Computed values

1. TaVGaC (space group P-3m1): r2SCAN meta-GGA ωp 3.95 eV, root mean square (RMS) electron velocity on the Fermi surface 4.08 ×10⁵ m/s, electrical resistivity times electron MFP 14.2 ×10⁻¹⁶ Ω m², lowest plasma frequency ωp 2.30 eV, largest principal plasma frequency 4.56 eV, electrical resistivity times electron mean free path (ρ·λ) for transport along the best axis 11.1 ×10⁻¹⁶ Ω m²
2. Al1 W3 (space group Pm3̄n, #223): r2SCAN meta-GGA ωp 4.64 eV, root mean square (RMS) electron velocity on the Fermi surface 5.72 ×10⁵ m/s, electrical resistivity times electron MFP 13.3 ×10⁻¹⁶ Ω m²
3. Pt5 Te1 Zn1 (space group P4/mmm, #123): r2SCAN meta-GGA ωp 2.53 eV, root mean square (RMS) electron velocity on the Fermi surface 4.74 ×10⁵ m/s, electrical resistivity times electron MFP 40.3 ×10⁻¹⁶ Ω m², lowest plasma frequency ωp 2.35 eV, largest principal plasma frequency 2.61 eV, electrical resistivity times electron mean free path (ρ·λ) for transport along the best axis 36.3 ×10⁻¹⁶ Ω m²
4. Mg1 Rh2 V1 (space group P4/mmm, #123): r2SCAN meta-GGA ωp 2.61 eV, root mean square (RMS) electron velocity on the Fermi surface 2.50 ×10⁵ m/s, electrical resistivity times electron MFP 19.8 ×10⁻¹⁶ Ω m², lowest plasma frequency ωp 2.52 eV, largest principal plasma frequency 2.78 eV, electrical resistivity times electron mean free path (ρ·λ) for transport along the best axis 18.1 ×10⁻¹⁶ Ω m²
5. B1 Ca1 N1 Ni1 (space group P4/nmm, #129): r2SCAN meta-GGA ωp 2.40 eV, root mean square (RMS) electron velocity on the Fermi surface 4.71 ×10⁵ m/s, electrical resistivity times electron MFP 44.7 ×10⁻¹⁶ Ω m², lowest plasma frequency ωp 0.84 eV, largest principal plasma frequency 2.88 eV, electrical resistivity times electron mean free path (ρ·λ) for transport along the best axis 31.8 ×10⁻¹⁶ Ω m²
6. Au1 Rh2 Sr6 (space group P3̄1m, #162): r2SCAN meta-GGA ωp 2.15 eV, root mean square (RMS) electron velocity on the Fermi surface 3.34 ×10⁵ m/s, electrical resistivity times electron MFP 38.5 ×10⁻¹⁶ Ω m², lowest plasma frequency ωp 2.06 eV, largest principal plasma frequency 2.19 eV, electrical resistivity times electron mean free path (ρ·λ) for transport along the best axis 38.2 ×10⁻¹⁶ Ω m²
7. Ga5 Mg4 Pd2 (space group P2/m, #10): r2SCAN meta-GGA ωp 5.76 eV, root mean square (RMS) electron velocity on the Fermi surface 8.22 ×10⁵ m/s, electrical resistivity times electron MFP 13.2 ×10⁻¹⁶ Ω m², lowest plasma frequency ωp 4.89 eV, largest principal plasma frequency 6.71 eV, electrical resistivity times electron mean free path (ρ·λ) for transport along the best axis 10.1 ×10⁻¹⁶ Ω m²
8. Al4 Ru5 Sc1 (space group P4/mmm, #123): r2SCAN meta-GGA ωp 6.22 eV, root mean square (RMS) electron velocity on the Fermi surface 4.79 ×10⁵ m/s, electrical resistivity times electron MFP 7.31 ×10⁻¹⁶ Ω m², lowest plasma frequency ωp 4.99 eV, largest principal plasma frequency 6.75 eV, electrical resistivity times electron mean free path (ρ·λ) for transport along the best axis 6.06 ×10⁻¹⁶ Ω m²
9. Y8GaTe4Se3 (space group R-3m): r²SCAN+rVV10 ωp 2.67 eV, root mean square (RMS) electron velocity on the Fermi surface 4.91 ×10⁵ m/s, electrical resistivity times electron MFP 36.8 ×10⁻¹⁶ Ω m², lowest plasma frequency ωp 2.03 eV, largest principal plasma frequency 2.94 eV, electrical resistivity times electron mean free path (ρ·λ) for transport along the best axis 31.2 ×10⁻¹⁶ Ω m²
10. Au1 Ba4 Pd1 (space group C2/c, #15): r²SCAN+rVV10 ωp 2.22 eV, root mean square (RMS) electron velocity on the Fermi surface 3.33 ×10⁵ m/s, electrical resistivity times electron MFP 35.5 ×10⁻¹⁶ Ω m², lowest plasma frequency ωp 2.08 eV, largest principal plasma frequency 2.39 eV, electrical resistivity times electron mean free path (ρ·λ) for transport along the best axis 31.5 ×10⁻¹⁶ Ω m²
11. Fe1 Hf2 Rh1 (space group P4/mmm, #123): r2SCAN meta-GGA ωp 4.69 eV, root mean square (RMS) electron velocity on the Fermi surface 5.24 ×10⁵ m/s, electrical resistivity times electron MFP 12.4 ×10⁻¹⁶ Ω m², lowest plasma frequency ωp 4.42 eV, largest principal plasma frequency 4.82 eV, electrical resistivity times electron mean free path (ρ·λ) for transport along the best axis 11.5 ×10⁻¹⁶ Ω m²
12. Mg1 Pd5 Si2 Y1 (space group P4/mmm, #123): r2SCAN meta-GGA ωp 3.83 eV, root mean square (RMS) electron velocity on the Fermi surface 7.11 ×10⁵ m/s, electrical resistivity times electron MFP 24.6 ×10⁻¹⁶ Ω m², lowest plasma frequency ωp 2.96 eV, largest principal plasma frequency 4.19 eV, electrical resistivity times electron mean free path (ρ·λ) for transport along the best axis 20.8 ×10⁻¹⁶ Ω m²
13. Mn5 Ru3 (space group Cmmm, #65): r2SCAN meta-GGA ωp 3.58 eV, root mean square (RMS) electron velocity on the Fermi surface 3.34 ×10⁵ m/s, electrical resistivity times electron MFP 13.9 ×10⁻¹⁶ Ω m², lowest plasma frequency ωp 3.26 eV, largest principal plasma frequency 4.12 eV, electrical resistivity times electron mean free path (ρ·λ) for transport along the best axis 10.6 ×10⁻¹⁶ Ω m²
14. P5 Rh6 Sr2 (space group I4/mmm, #139): r2SCAN meta-GGA ωp 3.61 eV, root mean square (RMS) electron velocity on the Fermi surface 4.73 ×10⁵ m/s, electrical resistivity times electron MFP 18.7 ×10⁻¹⁶ Ω m², lowest plasma frequency ωp 2.60 eV, largest principal plasma frequency 4.02 eV, electrical resistivity times electron mean free path (ρ·λ) for transport along the best axis 15.4 ×10⁻¹⁶ Ω m²
15. Sc3RuGaAl2Ge2 (space group Amm2): r2SCAN meta-GGA ωp 2.01 eV, root mean square (RMS) electron velocity on the Fermi surface 3.42 ×10⁵ m/s, electrical resistivity times electron MFP 42.7 ×10⁻¹⁶ Ω m², lowest plasma frequency ωp 1.71 eV, largest principal plasma frequency 2.45 eV, electrical resistivity times electron mean free path (ρ·λ) for transport along the best axis 29.2 ×10⁻¹⁶ Ω m²
16. Ca2PtZn (space group P21/m): r2SCAN meta-GGA ωp 4.27 eV, root mean square (RMS) electron velocity on the Fermi surface 5.68 ×10⁵ m/s, electrical resistivity times electron MFP 16.7 ×10⁻¹⁶ Ω m², lowest plasma frequency ωp 3.17 eV, largest principal plasma frequency 5.39 eV, electrical resistivity times electron mean free path (ρ·λ) for transport along the best axis 11.0 ×10⁻¹⁶ Ω m²